CrGeWO6 in P42nm, at 300 K by r2SCAN+U => phonon frequency at 50% of cumulative κ_lat (grain size 100 nm) 110 cm⁻¹, phonon frequency at 90% of cumulative κ_lat (grain size 100 nm) 296 cm⁻¹
Sr2Ca(PO4)2 in R-3m by r2SCAN => V/N 12.4 A^3/atom
rhombohedral Al₃GaO₆ in R-3, No. 148 by r2SCAN => binding energy Eb of the Frohlich hole polaron 490 meV, Fröhlich polaron binding energy Ep (electron) 155 meV
inverse spinel Ga₂MgO₄ in Imma, No. 74, at T = 600 K by r2SCAN => κL,a 14 W/mK, κL,b 13 W/mK, κL along c 12 W/mK
tetragonal OSZr, at T = 300 K by r2SCAN => phonon thermal conductivity in the a direction inside one 100 nm grain 14 W/mK, single-grain lattice thermal conductivity κl (b axis, 100 nm grain) 14 W/mK, intragrain lattice thermal conductivity along c for a grain size of 100 nm 6.6 W/mK
monoclinic P₂Se₆Sn₂ in P2₁/c, No. 14 by r2SCAN+rVV10 => ΔHf -0.29 eV atom⁻¹
cubic CsO₆Se₂Y in Pa-3, No. 205, at T = 300 K by r2SCAN => median mean free path of heat-carrying phonons 18 nm, median group velocity of heat-carrying phonons 2.1 km/s, median lifetime of the phonons responsible for heat conduction 8.6 ps
orthorhombic FeI₃Tl in Pnma, No. 62 by r2SCAN+U+rVV10 and PBEsol+U => ωLO,max 190 cm⁻¹